Relaxed structures from a DFT study of Fe on Al's site in Ga3AlP4 (P-43m)

They can include metastable forms and reference structures, such as a clean host or a free molecule. Learned potentials proposed many of the starting structures, and made any amorphous part.

A periodic cell (Al11FeGa36P48, atomic moments summing to 4.2 μB), relaxed in r2SCAN:
96
Lattice="5.4595 10.9189 5.4595 5.4595 5.4595 -10.9189 -5.4595 10.9189 -5.4595" pbc="T T T"
P 1.363 15.015 -12.294
Ga 2.737 8.187 -10.925
Al 0.002 10.918 -10.916
Ga 2.728 13.65 -10.924
Al 0.002 16.373 -10.922
Ga 2.73 19.106 -10.918
P 4.097 9.551 -9.554
P 1.365 12.287 -9.555
P -1.366 15.017 -9.553
P 4.093 15.012 -9.555
P 1.36 17.742 -9.558
P 4.094 20.476 -9.556
Ga 2.731 5.461 -8.191
Ga 0.007 8.189 -8.192
Ga 5.466 8.184 -8.193
Ga -2.729 10.921 -8.187
Ga 2.732 10.919 -8.191
Ga -0.003 13.647 -8.187
Ga 5.463 13.651 -8.188
Ga 2.73 16.379 -8.191
Ga 5.459 19.108 -8.19
Ga 2.729 21.837 -8.189
Ga 5.451 24.567 -8.19
P 4.1 6.823 -6.826
P 1.367 9.558 -6.824
P 6.829 9.557 -6.826
P -1.365 12.283 -6.818
P 4.098 12.285 -6.825
P 1.365 15.015 -6.827
P 6.833 15.016 -6.827
P 4.1 17.738 -6.824
P 1.361 20.474 -6.826
P 6.824 20.475 -6.827
P 4.09 23.2 -6.817
Ga 2.727 2.729 -5.454
Al 0.003 5.459 -5.458
Ga 2.732 8.187 -5.462
Al -0.003 10.914 -5.458
Al 5.459 10.915 -5.462
Ga -2.733 13.646 -5.455
Ga 2.728 13.646 -5.46
Ga 8.191 13.65 -5.454
Al -0.001 16.375 -5.46
Al 5.465 16.374 -5.461
Ga 2.731 19.106 -5.465
P 1.364 6.828 -4.095
P -1.375 9.557 -4.095
P 4.093 9.555 -4.095
P -4.114 12.269 -4.117
P 1.36 12.282 -4.098
P 6.819 12.282 -4.095
P -1.366 15.016 -4.091
P 4.094 15.014 -4.099
P 9.562 15.026 -4.103
P 1.367 17.742 -4.1
P 6.827 17.744 -4.103
P 4.093 20.47 -4.096
Ga -2.731 5.465 -2.731
Ga 2.728 5.459 -2.727
Ga -0.004 8.191 -2.731
Ga 5.458 8.187 -2.731
Ga -2.734 10.93 -2.733
Ga 2.728 10.92 -2.729
Ga 0.001 13.647 -2.729
Ga 5.455 13.647 -2.729
Ga 2.731 16.378 -2.731
Ga 0.005 19.109 -2.728
P 1.363 4.091 -1.366
P -1.361 6.824 -1.362
P 4.095 6.824 -1.362
P 1.364 9.553 -1.366
P -1.361 12.285 -1.361
P 4.097 12.279 -1.362
P 1.364 15.017 -1.366
P 6.824 15.012 -1.367
P -1.36 17.749 -1.36
P 4.103 17.741 -1.371
P 1.357 20.485 -1.358
Al 0.002 5.455 0.001
Ga 2.731 8.191 0.002
Al 0.001 10.916 0.001
Al 5.46 10.915 0.004
Ga 2.73 13.648 -0.002
Al 0.002 16.379 0.001
Ga 2.73 19.108 -0.008
Fe 0.003 21.822 0.001
P 1.363 6.826 1.362
P 4.094 9.556 1.371
P 1.362 12.287 1.361
P 6.819 12.283 1.368
P 4.092 15.015 1.364
P 1.362 17.75 1.361
Ga 2.732 5.466 2.732
Ga 2.735 10.93 2.733
Ga 5.453 13.643 2.735
P 4.119 12.262 4.119

A periodic cell (Al5FeGa18P24, net moment 5 μB), relaxed in HSE06:
48
Lattice="-5.4595 -5.4595 5.4595 -5.4595 5.4595 5.4595 -5.4595 0 -10.9189" pbc="T T T"
P -6.822 1.365 -6.83
Ga -8.189 -2.724 -5.462
Al -5.46 0.003 -5.463
Ga -8.19 2.73 -5.465
P -9.559 -4.094 -4.098
P -6.821 -1.36 -4.096
P -9.556 1.37 -4.097
Ga -10.919 -2.724 -2.731
Ga -5.459 -2.727 -2.73
Ga -8.19 0.002 -2.732
Ga -2.732 0.003 -2.733
Ga -10.92 2.732 -2.73
P -6.822 -4.091 -1.363
P -9.554 -1.358 -1.363
P -4.094 -1.362 -1.364
P -12.288 1.365 -1.363
P -6.824 1.367 -1.366
P -9.555 4.098 -1.366
Ga -8.19 -2.727 -0.002
Al -10.922 0.003 0
Al -5.459 0.003 -0.002
Ga -8.19 2.732 -0.002
P -9.558 -4.092 1.36
P -12.287 -1.362 1.362
P -6.826 -1.359 1.361
P -1.362 -1.358 1.359
P -9.556 1.366 1.363
P -4.093 1.366 1.36
P -6.825 4.098 1.364
Ga -10.921 -2.726 2.727
Ga -5.46 -2.724 2.728
Ga -13.648 0.003 2.73
Ga -8.19 0.002 2.73
Ga -2.733 0 2.729
Ga -5.459 2.732 2.727
P -6.821 -4.094 4.097
P -9.559 -1.359 4.094
P -4.098 -1.362 4.096
P -6.824 1.37 4.094
Fe -5.462 -5.454 5.461
Ga -8.19 -2.724 5.458
Al -10.92 0.003 5.462
Al -5.46 0.006 5.459
Ga -8.19 2.73 5.46
P -6.822 -1.361 6.821
P -9.558 1.365 6.829
Ga -8.189 -0.001 8.187
P -9.563 -1.356 9.561

A periodic cell (Al5FeGa18P24, charge -1, net moment 4 μB), relaxed in HSE06:
48
Lattice="-5.4595 -5.4595 5.4595 -5.4595 5.4595 5.4595 -5.4595 0 -10.9189" pbc="T T T"
P -6.811 1.356 -6.843
Al -5.453 0.005 -5.475
Ga -8.195 2.722 -5.497
Ga -8.198 -2.725 -5.438
P -9.555 -4.083 -4.097
P -6.811 -1.346 -4.096
P -9.556 1.371 -4.096
Ga -10.895 -2.727 -2.738
Ga -5.458 -2.717 -2.726
Ga -8.192 0.008 -2.733
Ga -2.719 0.025 -2.722
Ga -10.954 2.723 -2.733
P -6.821 -4.087 -1.358
P -4.078 -1.368 -1.364
P -9.557 -1.343 -1.352
P -6.821 1.371 -1.365
P -9.558 4.091 -1.378
P -12.298 1.356 -1.348
Ga -8.19 -2.718 -0.001
Al -10.933 0.004 0.011
Al -5.445 0.004 -0.012
Ga -8.19 2.742 -0.003
P -6.822 -1.343 1.35
P -4.081 1.357 1.348
P -9.561 -4.088 1.357
P -12.301 -1.368 1.36
P -9.557 1.373 1.363
P -6.824 4.089 1.377
Ga -10.924 -2.717 2.723
Ga -5.484 -2.726 2.735
Ga -13.661 0.024 2.719
Ga -8.19 0.007 2.73
Ga -2.721 -0.028 2.716
Ga -5.425 2.725 2.731
P -6.823 -4.083 4.095
P -4.103 -1.363 4.099
P -9.57 -1.346 4.095
P -6.826 1.372 4.092
P -4.102 4.088 4.101
Ga -8.182 -2.726 5.433
Fe -5.461 -5.453 5.46
Al -10.931 0.004 5.474
Al -5.462 0.005 5.459
Ga -8.187 2.722 5.494
P -6.819 -1.364 6.819
P -9.57 1.354 6.84
P -6.819 4.085 6.818
Ga -8.2 -0.027 8.2

A periodic cell (Al5FeGa18P24, charge -2, net moment 3 μB), relaxed in HSE06 with forces of up to 0.13 eV/Å left:
48
Lattice="-5.4595 -5.4595 5.4595 -5.4595 5.4595 5.4595 -5.4595 0 -10.9189" pbc="T T T"
P -6.816 1.355 -6.847
Al -5.456 0.006 -5.484
Ga -8.21 2.74 -5.523
Ga -8.222 -2.749 -5.419
P -9.592 -4.13 -4.13
P -6.814 -1.346 -4.101
P -9.559 1.38 -4.1
Ga -10.881 -2.749 -2.761
Ga -5.46 -2.711 -2.718
Ga -13.669 -0.054 -2.707
Ga -8.199 0.01 -2.74
Ga -2.703 0.049 -2.71
Ga -10.98 2.739 -2.748
P -6.818 -4.091 -1.351
P -4.072 -1.365 -1.365
P -9.566 -1.342 -1.353
P -12.303 1.356 -1.351
P -6.823 1.373 -1.37
P -9.555 4.091 -1.383
Ga -8.19 -2.71 -0.003
Al -10.942 0.007 0.012
Al -5.442 0.006 -0.014
Fe -0.003 0.002 -0.001
Ga -8.192 2.747 -0.001
P -9.561 -4.089 1.349
P -4.079 1.355 1.347
P -12.307 -1.366 1.363
P -6.817 -1.342 1.353
P -9.559 1.373 1.369
P -6.825 4.09 1.38
Ga -10.921 -2.712 2.717
Ga -2.711 -0.052 2.704
Ga -13.676 0.048 2.706
Ga -8.182 0.012 2.739
Ga -5.399 2.74 2.745
Ga -5.499 -2.748 2.758
P -6.788 -4.129 4.127
P -4.103 -1.368 4.102
P -9.566 -1.347 4.099
P -6.819 1.381 4.098
P -4.134 4.128 4.13
Ga -8.158 -2.749 5.416
Al -10.923 0.005 5.484
Al -5.46 -0.001 5.458
Ga -8.171 2.739 5.519
P -6.816 -1.368 6.813
P -9.563 1.356 6.846
P -6.788 4.126 6.789

A periodic cell (Al5FeGa18P24, charge +3, net moment 2 μB), relaxed in HSE06:
48
Lattice="-5.4595 -5.4595 5.4595 -5.4595 5.4595 5.4595 -5.4595 0 -10.9189" pbc="T T T"
P -6.824 1.376 -6.813
Ga -8.161 -2.701 -5.512
Al -5.463 -0.002 -5.438
Ga -8.175 2.735 -5.402
P -9.56 -4.126 -4.12
P -12.278 -1.362 -4.092
P -6.83 -1.378 -4.091
P -9.548 1.366 -4.096
Ga -2.768 -0.049 -2.76
Ga -10.956 -2.713 -2.712
Ga -8.176 -0.01 -2.727
Ga -10.851 2.743 -2.731
Ga -5.467 2.711 -2.715
P -6.821 -4.085 -1.383
P -9.53 -1.382 -1.374
P -4.121 -1.352 -1.364
P -12.276 1.383 -1.382
P -6.832 1.357 -1.357
P -9.557 4.112 -1.354
P -15.017 -1.311 -1.337
Ga -8.187 -2.755 -0.003
Al -10.9 -0.002 -0.022
Al -5.482 0 0.018
Fe -0.01 0.005 0.009
Ga -8.191 2.718 -0.004
P -9.557 -4.084 1.374
P -12.257 -1.353 1.361
P -6.845 -1.382 1.372
P -1.381 -1.329 1.351
P -9.544 1.355 1.355
P -4.107 1.385 1.382
P -6.823 4.113 1.351
Ga -5.425 -2.713 2.708
Ga -8.201 -0.013 2.724
Ga -10.911 2.712 2.709
Ga -5.529 2.744 2.725
Ga -13.611 -0.052 2.755
Ga -2.757 0.061 2.759
P -6.821 -4.126 4.117
P -9.551 -1.378 4.086
P -4.104 -1.364 4.091
P -6.83 1.366 4.093
Al -10.915 -0.003 5.434
Ga -8.203 2.735 5.398
Ga -8.217 -2.703 5.507
Al -5.46 0.017 5.46
P -9.559 1.374 6.816
Ga -8.161 0.063 8.155

A periodic cell (Al5FeGa18P24, charge -3, net moment 2 μB), relaxed in HSE06:
48
Lattice="-5.4595 -5.4595 5.4595 -5.4595 5.4595 5.4595 -5.4595 0 -10.9189" pbc="T T T"
P -6.814 1.354 -6.842
Al -5.451 0.004 -5.472
Ga -8.211 2.731 -5.519
Ga -8.225 -2.756 -5.421
P -9.592 -4.13 -4.13
P -6.818 -1.344 -4.104
P -9.563 1.376 -4.1
Ga -10.88 -2.756 -2.763
Ga -5.455 -2.692 -2.721
Ga -8.195 0.006 -2.735
Ga -2.705 0.048 -2.712
Ga -10.98 2.731 -2.746
P -6.817 -4.086 -1.357
P -4.072 -1.357 -1.359
P -9.568 -1.34 -1.356
P -6.822 1.376 -1.37
P -9.562 4.099 -1.382
P -12.301 1.351 -1.347
Ga -8.189 -2.694 -0.002
Al -10.93 0.004 0.018
Al -5.451 0.004 -0.019
Ga -8.189 2.768 -0.003
P -4.081 1.351 1.348
P -9.56 -4.086 1.351
P -12.308 -1.357 1.358
P -6.813 -1.339 1.356
P -9.554 1.376 1.365
P -6.82 4.098 1.381
Ga -10.923 -2.693 2.716
Ga -13.675 0.048 2.708
Ga -8.186 0.006 2.734
Ga -2.712 -0.046 2.708
Ga -5.402 2.731 2.745
Ga -5.499 -2.756 2.761
P -6.789 -4.13 4.128
P -4.107 -1.372 4.104
P -9.564 -1.344 4.104
P -6.82 1.377 4.1
P -4.121 4.116 4.118
Ga -8.157 -2.757 5.417
Al -10.932 0.004 5.473
Al -5.461 0.001 5.459
Ga -8.17 2.732 5.518
Fe -5.46 5.446 5.458
P -6.813 -1.373 6.811
P -9.568 1.354 6.842
P -6.797 4.116 6.797
Ga -8.208 -0.045 8.207

A periodic cell (Al5FeGa18P24, charge +2, net moment 3 μB), relaxed in HSE06:
48
Lattice="-5.4595 -5.4595 5.4595 -5.4595 5.4595 5.4595 -5.4595 0 -10.9189" pbc="T T T"
P -6.824 1.369 -6.814
Ga -8.168 -2.725 -5.511
Al -5.464 -0.007 -5.449
Ga -8.167 2.738 -5.438
P -9.558 -4.115 -4.11
P -6.838 -1.38 -4.102
P -9.546 1.377 -4.107
P -4.1 1.367 -4.085
Ga -10.955 -2.735 -2.731
Ga -8.184 -0.003 -2.734
Ga -2.764 -0.043 -2.742
Ga -5.461 2.725 -2.719
Ga -10.86 2.755 -2.746
P -6.83 -4.087 -1.379
P -9.545 -1.379 -1.381
P -4.128 -1.363 -1.364
P -12.272 1.384 -1.401
P -6.825 1.356 -1.359
P -9.549 4.109 -1.356
P -14.981 -1.303 -1.348
Ga -8.195 -2.746 -0.001
Al -10.903 0.009 -0.022
Al -5.476 -0.001 0.022
Ga -8.183 2.721 0
P -12.255 -1.358 1.353
P -6.838 -1.388 1.385
P -1.401 -1.294 1.361
P -9.547 1.36 1.357
P -4.117 1.381 1.387
P -6.821 4.115 1.364
Ga -5.427 -2.74 2.735
Ga -13.616 -0.049 2.737
Ga -8.197 -0.003 2.733
Ga -10.92 2.72 2.713
Ga -5.496 2.753 2.736
Ga -2.768 0.042 2.764
P -6.846 -4.119 4.141
P -9.556 -1.365 4.1
P -4.111 -1.364 4.104
P -6.825 1.38 4.099
Al -10.921 0.006 5.446
Ga -8.201 2.745 5.418
Fe -5.453 5.431 5.449
Ga -8.223 -2.715 5.497
Al -5.462 0.018 5.461
P -6.813 -1.364 6.81
P -9.55 1.374 6.822
Ga -8.151 0.025 8.149

A periodic cell (Al5FeGa18P24, charge +1), relaxed in HSE06:
48
Lattice="-5.4595 -5.4595 5.4595 -5.4595 5.4595 5.4595 -5.4595 0 -10.9189" pbc="T T T"
Ga -8.172 0.042 -8.198
P -6.84 1.393 -6.807
Ga -8.202 -2.737 -5.5
Al -5.476 0.003 -5.44
Ga -8.212 2.761 -5.426
P -9.65 -4.181 -4.191
P -6.85 -1.388 -4.101
P -9.553 1.358 -4.096
P -4.08 1.354 -4.076
Ga -10.881 2.761 -2.756
Ga -10.953 -2.74 -2.748
Ga -8.183 -0.008 -2.724
Ga -2.717 -0.026 -2.713
Ga -5.454 2.721 -2.723
P -9.551 -1.395 -1.387
P -4.112 -1.358 -1.363
P -12.273 1.392 -1.392
P -6.819 1.357 -1.356
P -9.563 4.111 -1.354
P -15.103 -1.257 -1.268
Ga -8.189 -2.747 -0.001
Al -10.909 0 -0.031
Al -5.463 0.001 0.028
Ga -8.19 2.727 -0.004
P -1.285 -1.265 1.276
P -12.262 -1.358 1.358
P -6.823 -1.393 1.382
P -9.556 1.359 1.354
P -4.105 1.395 1.394
P -6.82 4.11 1.353
Ga -5.426 -2.74 2.741
Ga -13.661 -0.032 2.708
Ga -8.197 -0.011 2.72
Ga -10.924 2.721 2.72
Ga -5.498 2.764 2.754
P -9.534 -1.385 4.1
P -4.082 -1.348 4.078
P -12.304 1.356 4.068
P -6.83 1.359 4.091
P -6.727 -4.182 4.19
Al -10.912 0.003 5.437
Ga -8.168 2.759 5.424
Fe -5.464 -5.451 5.465
Ga -8.177 -2.739 5.492
Al -5.464 0.005 5.46
P -6.845 -1.348 6.842
P -9.543 1.389 6.805
Ga -8.208 0.045 8.197

A periodic cell (Al5FeGa18P24, charge +1, net moment 4 μB), relaxed in HSE06:
48
Lattice="-5.4595 -5.4595 5.4595 -5.4595 5.4595 5.4595 -5.4595 0 -10.9189" pbc="T T T"
P -6.832 1.377 -6.815
Ga -8.185 -2.739 -5.479
Al -5.474 -0.004 -5.459
Ga -8.185 2.761 -5.453
P -9.561 -4.127 -4.081
P -12.267 -1.372 -4.105
P -6.836 -1.378 -4.101
P -9.552 1.382 -4.108
P -4.107 1.363 -4.097
Ga -13.616 0.008 -2.759
Ga -2.76 -0.024 -2.755
Ga -10.923 -2.736 -2.727
Ga -8.194 -0.002 -2.738
Ga -5.462 2.729 -2.726
Ga -10.872 2.764 -2.743
P -9.552 -1.369 -1.367
P -4.124 -1.359 -1.374
P -12.277 1.383 -1.389
P -6.833 1.358 -1.366
P -9.546 4.11 -1.358
Ga -8.194 -2.742 -0.003
Fe -16.361 0.007 -0.001
Al -10.905 0.011 -0.008
Al -5.48 -0.006 0.01
Ga -8.186 2.725 -0.001
P -12.27 -1.351 1.364
P -6.836 -1.389 1.383
P -1.394 -1.303 1.356
P -9.544 1.359 1.366
P -4.123 1.372 1.377
P -6.823 4.108 1.356
Ga -5.437 -2.75 2.736
Ga -13.62 -0.006 2.746
Ga -8.187 -0.002 2.741
Ga -10.924 2.72 2.718
Ga -5.478 2.758 2.73
Ga -2.763 0.037 2.753
P -6.854 -4.149 4.112
P -9.546 -1.376 4.104
P -4.105 -1.373 4.105
P -12.272 1.366 4.098
P -6.819 1.379 4.098
Ga -8.194 2.757 5.416
Ga -8.2 -2.739 5.486
Al -10.908 0.004 5.455
Al -5.461 0.013 5.461
P -9.534 1.376 6.823
P -9.554 -1.317 9.547

A periodic cell (Al5FeGa18P24, charge +1, net moment 2 μB), relaxed in HSE06 with forces of up to 0.11 eV/Å left:
48
Lattice="-5.4595 -5.4595 5.4595 -5.4595 5.4595 5.4595 -5.4595 0 -10.9189" pbc="T T T"
P -6.807 1.347 -6.833
Ga -8.164 -2.721 -5.503
Al -5.443 -0.011 -5.465
Ga -8.145 2.72 -5.463
P -9.541 -4.12 -4.14
P -6.829 -1.363 -4.111
P -9.537 1.377 -4.111
P -4.097 1.364 -4.089
Ga -10.942 -2.751 -2.757
Ga -10.878 2.77 -2.77
Ga -13.612 0.011 -2.748
Ga -8.191 -0.003 -2.735
Ga -2.764 -0.024 -2.716
Ga -5.45 2.729 -2.716
P -6.836 -4.091 -1.376
P -9.558 -1.382 -1.384
P -4.13 -1.376 -1.362
P -12.259 1.391 -1.402
P -6.826 1.358 -1.361
P -9.534 4.101 -1.374
P -14.945 -1.331 -1.33
Ga -8.198 -2.737 -0.003
Al -10.908 0.01 -0.018
Al -5.472 0 0.02
Ga -8.179 2.728 0.004
P -1.406 -1.302 1.342
P -12.252 -1.374 1.355
P -6.832 -1.388 1.382
P -9.546 1.364 1.362
P -4.124 1.389 1.389
P -6.83 4.112 1.388
Ga -13.62 -0.034 2.714
Ga -8.19 0 2.736
Ga -2.763 0.026 2.743
Ga -10.932 2.724 2.713
Ga -5.449 -2.749 2.761
Ga -5.476 2.766 2.769
P -4.107 -1.361 4.104
P -9.57 -1.342 4.108
P -6.837 1.384 4.107
P -6.88 -4.1 4.164
Fe -5.457 5.435 5.417
Ga -8.238 -2.698 5.489
Al -10.94 0.01 5.465
Al -5.462 0.021 5.459
Ga -8.215 2.74 5.451
P -6.814 -1.362 6.808
P -9.563 1.362 6.843

A periodic cell (Al5FeGa18P24, charge +1, net moment 4 μB), relaxed in HSE06:
48
Lattice="-5.4595 -5.4595 5.4595 -5.4595 5.4595 5.4595 -5.4595 0 -10.9189" pbc="T T T"
P -9.55 -1.355 -6.812
P -6.809 1.372 -6.832
Ga -8.16 -2.707 -5.47
Al -5.457 0 -5.462
Ga -8.178 2.732 -5.464
P -9.562 -4.069 -4.12
P -12.282 -1.357 -4.091
P -6.816 -1.354 -4.095
P -9.544 1.367 -4.107
P -4.092 1.364 -4.083
Ga -10.887 2.744 -2.761
Ga -10.914 -2.713 -2.73
Ga -8.182 0.001 -2.724
Ga -2.749 -0.037 -2.724
Ga -5.466 2.733 -2.729
P -6.828 -4.087 -1.372
P -9.543 -1.361 -1.357
P -4.116 -1.377 -1.36
P -12.279 1.382 -1.381
P -6.822 1.367 -1.357
P -9.554 4.112 -1.382
Ga -8.19 -2.737 0.004
Fe -16.348 0.003 0.016
Al -10.907 0.014 -0.012
Al -5.467 -0.004 0.007
Ga -8.195 2.729 -0.01
P -12.273 -1.358 1.349
P -1.398 -1.335 1.319
P -6.822 -1.385 1.385
P -9.55 1.367 1.364
P -4.112 1.367 1.374
P -6.833 4.092 1.37
Ga -5.419 -2.737 2.748
Ga -13.637 -0.001 2.711
Ga -8.197 -0.011 2.728
Ga -2.74 0.025 2.73
Ga -10.925 2.724 2.72
Ga -5.477 2.728 2.734
P -6.846 -4.112 4.133
P -9.564 -1.361 4.103
P -6.835 1.358 4.086
P -4.112 4.109 4.1
Ga -8.205 2.714 5.434
Ga -8.215 -2.711 5.494
Al -10.942 -0.001 5.459
Al -5.467 0.012 5.461
P -9.56 1.359 6.825
Ga -8.184 0.011 8.184

A periodic cell (Al5FeGa18P24, charge +1, net moment 4 μB), relaxed in DD-RSH-CAM with forces of up to 0.12 eV/Å left:
48
Lattice="-5.4595 -5.4595 5.4595 -5.4595 5.4595 5.4595 -5.4595 0 -10.9189" pbc="T T T"
P -6.861 -1.36 -9.514
P -6.827 1.365 -6.812
Ga -8.191 -2.737 -5.485
Al -5.471 -0.003 -5.46
Ga -8.176 2.747 -5.45
P -9.553 -4.109 -4.054
P -6.834 -1.377 -4.105
P -9.548 1.364 -4.109
P -4.109 1.36 -4.109
Ga -13.619 0.009 -2.753
Ga -2.753 -0.008 -2.758
Ga -10.935 -2.723 -2.721
Ga -8.19 -0.004 -2.734
Ga -10.863 2.74 -2.726
P -6.821 -4.093 -1.351
P -14.997 -1.352 -1.374
P -9.561 -1.36 -1.365
P -4.117 -1.355 -1.374
P -12.271 1.371 -1.369
P -6.818 1.36 -1.372
P -9.548 4.106 -1.343
Ga -8.197 -2.728 -0.001
Al -10.899 0.008 0.005
Al -5.475 -0.001 -0.003
Ga -8.178 2.721 0.001
P -12.267 -1.351 1.362
P -6.824 -1.367 1.364
P -9.552 1.369 1.367
P -4.121 1.37 1.354
P -6.818 4.113 1.353
Ga -10.912 -2.727 2.728
Ga -5.454 -2.731 2.721
Ga -8.19 -0.002 2.731
Ga -2.763 0.039 2.747
Ga -10.928 2.723 2.726
Ga -5.476 2.745 2.718
Ga -13.62 -0.012 2.752
P -6.855 -4.107 4.088
P -9.557 -1.358 4.104
P -4.114 -1.363 4.104
P -6.816 1.369 4.096
Ga -8.193 2.744 5.419
Ga -8.2 -2.726 5.466
Al -10.913 0.009 5.452
Al -5.464 0.013 5.462
P -6.816 -1.362 6.809
P -9.55 1.368 6.824
Fe -10.917 -0.001 10.913

A periodic cell (Al5FeGa18P24, net moment 5 μB), relaxed in DD-RSH-CAM:
48
Lattice="-5.4595 -5.4595 5.4595 -5.4595 5.4595 5.4595 -5.4595 0 -10.9189" pbc="T T T"
P -6.816 1.359 -6.829
Ga -8.182 -2.717 -5.46
Al -5.459 0.002 -5.465
Ga -8.182 2.723 -5.463
P -9.541 -4.079 -4.081
P -6.814 -1.353 -4.096
P -9.557 1.366 -4.098
P -4.105 1.368 -4.106
Ga -10.917 -2.716 -2.723
Ga -5.458 -2.727 -2.73
Ga -8.189 0.003 -2.731
Ga -2.74 0.003 -2.741
Ga -10.92 2.724 -2.723
P -6.815 -4.091 -1.356
P -4.097 -1.36 -1.363
P -9.555 -1.35 -1.355
P -12.286 1.359 -1.356
P -6.821 1.365 -1.363
P -9.557 4.099 -1.364
Ga -8.19 -2.726 -0.002
Al -10.922 0.003 0.004
Al -5.459 0.003 -0.006
Ga -8.19 2.731 -0.002
P -12.284 -1.36 1.361
P -6.826 -1.351 1.354
P -1.377 -1.374 1.374
P -9.558 1.364 1.361
P -4.095 1.36 1.353
P -6.824 4.099 1.361
Ga -10.922 -2.726 2.727
Ga -5.462 -2.716 2.721
Ga -13.64 0.002 2.738
Ga -8.191 0.003 2.728
Ga -2.74 0 2.736
Ga -5.46 2.725 2.72
P -6.839 -4.079 4.08
P -9.566 -1.352 4.094
P -4.104 -1.36 4.103
P -6.822 1.366 4.096
P -4.087 4.087 4.085
Fe -5.462 -5.453 5.461
Ga -8.198 -2.716 5.456
Al -10.922 0.002 5.464
Al -5.461 0.008 5.459
Ga -8.198 2.723 5.459
P -6.816 -1.36 6.815
P -9.564 1.36 6.827
Ga -8.182 0 8.181

A periodic cell (Al5FeGa18P24, charge -1, net moment 4 μB), relaxed in DD-RSH-CAM:
48
Lattice="-5.4595 -5.4595 5.4595 -5.4595 5.4595 5.4595 -5.4595 0 -10.9189" pbc="T T T"
P -9.557 -1.353 -6.818
P -6.808 1.346 -6.833
Al -5.447 0.008 -5.472
Ga -8.185 2.718 -5.489
Ga -8.19 -2.722 -5.441
P -9.535 -4.055 -4.073
P -6.806 -1.339 -4.104
P -9.561 1.363 -4.103
Ga -10.906 -2.721 -2.734
Ga -5.464 -2.717 -2.722
Ga -13.659 -0.027 -2.715
Ga -8.194 0.007 -2.736
Ga -2.721 0.023 -2.724
Ga -10.943 2.718 -2.723
P -6.824 -4.093 -1.351
P -4.093 -1.36 -1.361
P -9.57 -1.337 -1.35
P -6.818 1.372 -1.373
P -9.554 4.097 -1.365
P -12.287 1.349 -1.344
Ga -8.19 -2.709 -0.003
Al -10.929 0.007 0.018
Al -5.456 0.009 -0.019
Ga -8.191 2.733 0
P -9.554 -4.092 1.349
P -6.813 -1.338 1.349
P -4.094 1.349 1.341
P -12.29 -1.362 1.361
P -9.565 1.37 1.37
P -6.824 4.097 1.362
Ga -10.915 -2.718 2.72
Ga -5.474 -2.72 2.731
Ga -13.659 0.025 2.721
Ga -8.186 0.008 2.733
Ga -2.721 -0.026 2.713
Ga -5.437 2.718 2.72
P -6.846 -4.055 4.07
P -9.573 -1.339 4.101
P -6.817 1.362 4.102
P -4.083 4.053 4.077
Ga -8.19 -2.722 5.437
Fe -5.462 -5.456 5.459
Al -10.931 0.009 5.471
Al -5.459 -0.005 5.46
Ga -8.196 2.717 5.484
P -6.822 -1.353 6.815
P -9.57 1.347 6.832
P -6.841 4.051 6.841

A periodic cell (Al5FeGa18P24, charge -2, net moment 3 μB), relaxed in DD-RSH-CAM:
48
Lattice="-5.4595 -5.4595 5.4595 -5.4595 5.4595 5.4595 -5.4595 0 -10.9189" pbc="T T T"
P -6.823 1.348 -6.844
Al -5.46 0.01 -5.495
Ga -8.184 2.735 -5.492
Ga -8.184 -2.721 -5.439
P -9.525 -4.068 -4.071
P -6.8 -1.337 -4.108
P -9.565 1.378 -4.106
P -4.114 1.358 -4.123
Ga -10.897 -2.723 -2.729
Ga -5.47 -2.735 -2.723
Ga -13.637 -0.042 -2.73
Ga -8.203 0.011 -2.747
Ga -2.728 0.036 -2.734
Ga -10.948 2.735 -2.726
P -4.09 -1.366 -1.376
P -6.822 1.364 -1.376
P -9.548 4.09 -1.368
P -6.813 -4.098 -1.334
P -9.565 -1.337 -1.343
P -12.279 1.347 -1.345
Ga -8.193 -2.728 0.001
Al -10.934 0.005 0.024
Al -5.444 0.01 -0.022
Ga -8.191 2.715 -0.001
P -6.813 -1.337 1.338
P -4.094 1.349 1.345
P -12.291 -1.367 1.375
P -1.389 -1.378 1.384
P -9.56 1.366 1.377
P -6.833 4.089 1.367
Ga -10.911 -2.736 2.722
Ga -5.479 -2.721 2.723
Ga -13.652 0.036 2.732
Ga -8.177 0.009 2.741
Ga -2.744 -0.046 2.727
Ga -5.431 2.736 2.723
P -6.848 -4.068 4.064
P -4.119 -1.362 4.118
P -9.58 -1.336 4.105
P -6.816 1.378 4.102
Ga -8.193 -2.722 5.431
Fe -5.462 -5.447 5.461
Al -10.925 0.008 5.491
Al -5.464 0 5.46
Ga -8.196 2.734 5.487
P -6.807 -1.365 6.804
P -9.559 1.347 6.835
P -9.534 -1.373 9.535

A periodic cell (Al5FeGa18P24, charge +3, net moment 2 μB), relaxed in DD-RSH-CAM:
48
Lattice="-5.4595 -5.4595 5.4595 -5.4595 5.4595 5.4595 -5.4595 0 -10.9189" pbc="T T T"
P -6.818 1.361 -6.816
Ga -8.166 -2.71 -5.495
Al -5.46 -0.002 -5.443
Ga -8.172 2.733 -5.42
P -9.528 -4.102 -4.083
P -12.27 -1.365 -4.101
P -6.821 -1.367 -4.096
P -9.554 1.369 -4.104
Ga -13.618 0.041 -2.758
Ga -2.766 -0.032 -2.761
Ga -10.943 -2.72 -2.713
Ga -8.181 -0.008 -2.732
Ga -10.863 2.74 -2.725
Ga -5.469 2.715 -2.72
P -6.814 -4.083 -1.374
P -9.535 -1.368 -1.365
P -14.987 -1.348 -1.371
P -4.118 -1.344 -1.362
P -12.271 1.371 -1.369
P -6.831 1.361 -1.357
P -9.559 4.117 -1.351
Ga -8.188 -2.753 -0.003
Al -10.899 -0.001 -0.01
Al -5.484 -0.001 0.008
Fe -0.008 0.006 0.004
Ga -8.189 2.722 -0.003
P -6.819 4.121 1.349
P -9.566 -4.083 1.365
P -6.84 -1.368 1.365
P -1.405 -1.36 1.383
P -12.261 -1.345 1.358
P -9.543 1.36 1.357
P -4.11 1.372 1.368
Ga -5.441 -2.72 2.712
Ga -8.197 -0.012 2.73
Ga -10.91 2.716 2.714
Ga -5.514 2.742 2.719
Ga -13.613 -0.036 2.756
Ga -2.762 0.041 2.754
P -6.856 -4.102 4.084
P -9.563 -1.366 4.092
P -4.114 -1.365 4.101
P -6.822 1.369 4.099
Al -10.917 0.002 5.438
Ga -8.205 2.732 5.413
Ga -8.215 -2.71 5.487
Al -5.461 0.013 5.461
P -9.563 1.363 6.821
